Relaxed structures from a DFT study of Zn2SnO4 (P4122) with In on 3.12% of the Zn sites (7.7×10²⁰ cm⁻³); periodic array of neutral dopants, site beside 6 O, at the undoped r2SCAN lattice

They can include metastable forms, forms that only their symmetry keeps from distorting, and reference structures, such as a clean host or a free molecule. Many lattices were held, and may come from another functional.

A doped cell (1 In, 64 O, 16 Sn and 31 Zn atoms), relaxed in r2SCAN on the undoped crystal's lattice:
112
Lattice="6.133 6.133 8.6148 6.133 -6.133 -8.6148 -6.133 6.133 -8.6148" pbc="T T T"
Zn 1.587 1.558 -13.974
O 1.566 -0.06 -12.868
O 2.93 -1.579 -10.848
Zn 1.38 0.001 -10.768
Sn 1.428 3.063 -10.769
O 0.057 1.561 -10.711
O 2.925 1.574 -10.688
Zn 4.574 -1.534 -9.707
Zn 4.561 4.534 -9.719
Zn -1.548 4.556 -9.697
O 1.563 0.057 -8.672
O 1.576 2.923 -8.697
O 4.57 0.053 -8.556
Zn 0 1.378 -8.615
Sn 3.066 1.427 -8.617
O 4.512 6.164 -8.555
O 4.542 -3.214 -8.521
O -1.576 2.923 -8.532
O 4.558 2.923 -8.537
Zn 1.548 4.556 -7.532
O 6.052 -4.57 -6.473
Zn 4.759 0.007 -6.462
O -0.057 1.561 -6.518
O 3.214 1.578 -6.546
O 6.08 1.568 -6.519
Sn -1.428 3.063 -6.461
Sn 4.708 3.07 -6.467
Zn -1.371 6.129 -6.454
Sn 4.662 -3.051 -6.423
O 3.191 -1.572 -6.378
O 6.065 -1.579 -6.411
O -2.919 4.558 -6.376
O -0.057 4.565 -6.398
O 3.204 4.563 -6.38
O 6.065 4.593 -6.421
Zn 4.687 6.122 -6.406
Zn 1.562 1.559 -5.406
Zn 7.693 1.558 -5.386
Zn 1.532 7.693 -5.36
O 4.545 -2.926 -4.371
O 4.571 -0.06 -4.371
O -1.572 3.206 -4.386
O 4.565 3.214 -4.396
O -1.563 6.077 -4.36
Sn 3.063 -1.426 -4.306
Zn 6.135 -1.376 -4.307
Sn 9.195 -1.431 -4.31
O 1.565 -0.052 -4.267
O 7.696 -0.056 -4.255
Sn -3.062 4.702 -4.305
Sn 3.07 4.707 -4.308
Zn -0.002 4.757 -4.308
Zn 6.138 4.755 -4.311
O 4.568 6.081 -4.347
O 7.705 -2.927 -4.229
O 1.588 3.207 -4.244
O 7.712 3.208 -4.23
O 1.562 6.073 -4.244
Zn 4.601 1.56 -3.255
Zn -1.56 7.691 -3.229
Zn 4.571 7.692 -3.209
O 2.929 -1.57 -2.235
O 6.19 -1.568 -2.217
O 9.052 -1.575 -2.238
Zn 1.446 -0.011 -2.208
Zn 7.504 -0.004 -2.161
Sn 1.471 3.082 -2.192
Sn 7.563 3.068 -2.16
O 0.068 4.554 -2.204
O 2.942 4.561 -2.237
O 6.195 4.571 -2.215
Zn 1.374 6.14 -2.153
O 0.081 1.563 -2.142
O 2.942 1.572 -2.083
O 6.193 1.564 -2.098
O 9.062 1.576 -2.054
O 0.053 7.701 -2.096
O 2.919 7.711 -2.068
Sn 1.425 9.203 -2.147
Zn 4.592 4.587 -1.077
O 1.621 0.031 -0.06
O 7.672 0.038 -0.053
O 1.591 2.919 -0.094
O 7.693 2.935 -0.079
O 1.563 6.186 -0.059
O 1.575 9.056 -0.078
In 0 1.384 0
Sn 3.133 1.426 -0.02
Zn 6.133 1.378 0
Sn 9.133 1.426 0.02
Zn 0 7.509 0
Sn 3.067 7.56 0.002
O 4.594 0.038 0.053
O 4.573 2.935 0.079
O 4.57 6.19 0.058
Zn 1.559 4.599 1.092
Zn 7.674 4.587 1.077
Zn 1.572 10.667 1.104
O 3.203 1.576 2.054
O 6.073 1.564 2.098
O 9.324 1.572 2.083
O 3.208 7.707 2.073
Sn 4.703 3.068 2.16
O 3.203 4.554 2.234
O 6.071 4.571 2.215
Zn 4.753 6.134 2.153
O 4.554 3.208 4.23
Zn 6.128 4.755 4.311
O 4.567 6.073 4.253
O 7.701 3.214 4.396
Zn 4.546 7.691 5.359
O 6.201 4.593 6.421

A doped cell (1 In, 64 O, 16 Sn and 31 Zn atoms), relaxed in r2SCAN on the undoped crystal's lattice:
112
Lattice="6.133 6.133 8.6148 6.133 -6.133 -8.6148 -6.133 6.133 -8.6148" pbc="T T T"
In 1.553 1.553 -13.999
O 1.555 -0.121 -12.824
O 2.926 -1.585 -10.84
Zn 1.371 -0.014 -10.725
O 0.068 1.57 -10.729
O 2.917 1.584 -10.689
Sn 1.429 3.088 -10.721
Zn 4.579 -1.554 -9.692
Zn -1.561 4.572 -9.692
Zn 4.58 4.57 -9.692
O 1.565 0.062 -8.665
O 1.577 2.926 -8.672
O 4.573 0.056 -8.557
Zn -0.003 1.379 -8.612
Sn 3.073 1.429 -8.611
O 4.548 -3.207 -8.544
O -1.572 2.926 -8.536
O 4.56 2.927 -8.535
Zn 1.557 -1.554 -7.545
Zn 1.557 4.581 -7.529
O 6.012 -4.578 -6.56
Sn 4.652 -3.041 -6.481
Zn 4.762 0.005 -6.462
O -0.051 1.567 -6.519
O 3.212 1.576 -6.542
O 6.08 1.564 -6.517
Sn -1.425 3.065 -6.467
Sn 4.705 3.065 -6.465
Zn -1.354 6.12 -6.464
Zn 4.694 6.106 -6.476
O 3.192 -1.555 -6.38
O 6.077 -1.587 -6.406
O -2.929 4.556 -6.365
O -0.055 4.568 -6.4
O 3.205 4.556 -6.377
O 6.075 4.578 -6.401
Zn 1.561 1.561 -5.384
Zn 7.694 1.555 -5.39
Zn 1.555 7.694 -5.378
O 4.556 -2.929 -4.404
O 4.568 -0.055 -4.369
O -1.555 3.192 -4.389
O 4.556 3.205 -4.391
O -1.587 6.077 -4.362
O 4.578 6.075 -4.368
Sn 3.065 -1.425 -4.302
Zn 6.12 -1.354 -4.305
O 7.699 -0.057 -4.255
Sn -3.041 4.652 -4.287
Sn 3.065 4.705 -4.303
Zn 6.106 4.694 -4.292
Zn 0.005 4.762 -4.307
O 1.564 6.08 -4.252
O 7.698 -2.885 -4.195
O 1.567 -0.051 -4.25
O 1.576 3.212 -4.227
O 7.709 3.194 -4.218
Zn -1.554 1.557 -3.224
Zn 4.581 1.557 -3.24
Zn -1.549 7.691 -3.218
Zn 4.565 7.691 -3.229
O 2.926 -1.572 -2.232
O 6.186 -1.557 -2.208
O 9.061 -1.569 -2.233
Zn 1.379 -0.003 -2.157
Zn 7.505 0.006 -2.156
Sn 1.429 3.073 -2.157
O 0.056 4.573 -2.212
O 2.927 4.56 -2.234
O 6.188 4.564 -2.203
Zn 1.38 6.136 -2.153
Sn 1.431 9.2 -2.153
O 0.062 1.565 -2.103
O 2.926 1.577 -2.096
O 6.184 1.561 -2.096
O 9.057 1.572 -2.077
Sn 7.558 3.06 -2.145
O 0.059 7.698 -2.097
O 2.927 7.71 -2.072
Zn 4.57 4.58 -1.076
O 7.694 0.051 -0.057
O 1.584 2.917 -0.08
O 7.705 2.924 -0.077
O 1.565 6.192 -0.057
O 1.577 9.059 -0.082
O 1.57 0.068 -0.04
O 10.697 0.055 0.049
Zn -0.014 1.371 -0.044
Sn 3.088 1.429 -0.047
Zn 6.139 1.373 0.002
Sn 9.193 1.425 -0.009
Zn 0.003 7.513 0
Sn 3.067 7.564 0
O 4.576 0.053 0.054
O 4.564 2.928 0.079
O 4.571 6.191 0.057
Zn 1.558 4.584 1.064
Zn 1.558 10.697 1.075
O 3.248 1.565 2.041
O 6.076 1.566 2.101
O 9.327 1.576 2.065
Sn 4.734 3.089 2.144
O 3.211 7.707 2.072
O 3.2 4.54 2.243
O 6.087 4.589 2.212
Zn 4.76 6.145 2.151
O 4.54 3.2 4.218
O 4.589 6.087 4.249
Sn 3.089 4.734 4.317
Zn 6.145 4.76 4.31
O 7.707 3.211 4.389
O 6.191 4.571 6.404
